First-principles data

clean TiN(100) surface, N atom (in C4H12HfN2; bonded to 2 C and Hf) of the adsorbed product of the step Hf(NMe2)3* → Hf(NMe2)2* + NMe2* (earlier: Hf(NMe2)4 dissociates at its bond to NMe2), areal coverage of 0.86 per square nanometer
functional: r2SCAN+rVV10
remark: the program warned about the relaxation's electronic state; the product may have lower forms
minimum bond distance r_min(N–C): 1.44 angstrom
max. N-C bond distance: 1.45 angstrom
N-Hf bond distance: 2.04 angstrom
Δz above the uppermost heavy atom of the adsorbate-free surface: 3.5 angstrom

Si(100)-(2×1) with every dimer capped by one OH and one H, the OH groups aligned on one side of the row, N atom (in a molecule with no bond to the surface; bonded to 2 C) of intact adsorbed 1,2,4-triazole, areal coverage of 0.85 per square nanometer
functional: r2SCAN+rVV10
remark: the surface is metastable, as it has a lower form
minimum bond distance r_min(N–C): 1.32 angstrom
max. N-C bond distance: 1.35 angstrom
Δz above the uppermost heavy atom of the adsorbate-free surface: 2.6 angstrom